PBEsol run on fcc Ir (space group Fm-3m, no. 225), substitutional Ge atom (Ge_Ir), 1 out of 27 finished: DOS near EF (about ±0.4 eV) = 0.913 states/eV per atom
r2SCAN+D3(BJ) run on Hf2TaSnS8 (space group P3m1, no. 156), Sb at the Hf position (Sb_Hf) (site 2 of 2), 1 out of 8 finished: energy of substitution = 5.2 eV
PET-OMAD-S (machine-learned potential) run on Ti3Au3Zn3AlGa2 (space group P-1) finished: bulk elastic modulus = 124 GPa
r2SCAN run on Co8Ga (space group I4/mmm, no. 139) finished: bulk elastic modulus = 196 GPa
MS-B86bl run on Mg3MoO6 (space group R3, no. 146), Li at the Mg position (Li_Mg) (site 1 of 3), 1 out of 21 (remark: doubtful: it includes the strain energy of another functional's geometry) finished: energy of substitution = 3.3 eV
HSEsol run on RuAl3 (space group P4_2/mnm, no. 136) finished: calculated bandgap = 0.5 eV
r2SCANh run on double perovskite Ca2ScSbO6, Sn at the Sb position (Sn_Sb), 1 out of 4 finished: calculated width of the largest electronic gap close to EF = 5.077 eV, calculated HOMO-LUMO gap = 0.000 eV, cell spin magnetic moment = 1 μ_B, largest local spin magnetic moment μ_spin = 0.148 μ_B
PBEsol run on CdZnGe2O6 (space group C2/c), (001) surface, 5.3 Å film finished: ionization potential (IP) = 7.0 eV
N12 run on Hf2TaNbGe2 (space group Immm, no. 71), (001)-oriented surface, 22.0 Å thick film finished: vacuum work function = 2.9 eV
HSE06 run on RuCo2PtAl4 (space group R-3m, no. 166), (11-20)-oriented surface, 6.2 Å thick film finished: vacuum work function = 4.7 eV
r2SCAN+SOC run on Ti2W4CN5 (space group P3m1, no. 156), Cl at the C position (Cl_C), 1 out of 4 (remark: doubtful: the cell may not be fully relaxed) finished: DOS near EF (about ±0.4 eV) = 0.333 states/eV per atom
r2SCAN+SOC run on LuCuSi (space group P6_3/mmc, no. 194), (11-20)-oriented surface, 4.1 Å thick film finished: ionization potential (IP) = 4.1 eV
r2SCAN run on BaZnSn2 (space group Cmcm, no. 63), (001)-oriented surface, 9.5 Å thick film finished: vacuum work function = 3.5 eV
WC run on Mn2Fe2Co (space group Fmmm, no. 69), (010)-oriented surface, 7.9 Å thick film finished: calculated bandgap = 0.0 eV
PBEsol run on KCaBr3 (space group R-3, no. 148), (11-20)-oriented surface, 7.6 Å thick film finished: ionization potential (IP) = 6.7 eV
HSE06 run on Sc2ZrNiAu2Al3, (010)-oriented film, thickness ≈ 12 Å, indexed as {10-10} in the underlying hexagonal cell finished: calculated bandgap = 0.0 eV
BEEF-vdW run on Sr2As (space group I4/mmm, no. 139), (100)-oriented surface, 9.5 Å thick film finished: vacuum work function = 2.6 eV
r2SCAN run on Cr2Rh5, (001)-oriented film, thickness ≈ 10 Å, indexed as {11-23} in the underlying hexagonal cell (remark: doubtful) finished: DOS near EF (about ±0.2 eV) = 1.056 states/eV per atom, spin polarisation near the Fermi level = 34.96 %, largest local spin magnetic moment μ_spin = 3.412 μ_B
PET-OMat-S (machine-learned potential) run on Mn2Al5Cd7 (space group C2, no. 5) (remark: doubtful: the cell and its end members may not have kept one structure) finished: MnAl6–MnCd6 mixing energy (Cmcm endmembers as reference) = 128.7 meV per atom
HSE06 run on La2Pd3AgP4 (space group P-4m2, no. 115) finished: elastic stiffness c33 = 186.7 GPa, elastic stiffness c44 = 55.74 GPa, Poisson's ratio (Hill) = 0.329
LDA run on Cr4SnS8 (space group F-43m, no. 216), (110)-oriented surface, 10.6 Å thick film (remark: doubtful: it includes the strain energy of another functional's geometry) finished: γ_surf = 0.9 J/m^2
PBEsol run on TiCoGe (space group P31m, no. 157), Si at the Ge position (Si_Ge) (next to 6 Co and 3 Ti), 1 out of 9 finished: DOS near EF (about ±0.4 eV) = 0.787 states/eV per atom, spin polarisation near the Fermi level = 1.82 %, cell spin magnetic moment = 0.883 μ_B, largest local spin magnetic moment μ_spin = 0.124 μ_B
SevenNet-0 (machine-learned potential) run on KV2Br5Cl (space group Cm, no. 8) finished: bulk elastic modulus = 15 GPa
GW (G0W0@r2SCAN) run on beta-GaSe (space group P63/mmc) finished: calculated width of the largest electronic gap close to EF = 2.048 eV, calculated HOMO-LUMO gap = 2.048 eV; vs expt.: band gap 2.09 eV (hexagonal)